Within r2SCAN shifted to the HSE06 gap, triclinic CsGaUO₂(PO₄)₂ [P-1] is found to have a zero-frequency electronic refractive index of 1.60, a high-frequency dielectric constant of 2.57, a n(589 nm) of 1.62, a long-wavelength Δn of 0.072, a birefringence (λ = 589 nm) of 0.070 and an Abbe coefficient of 48.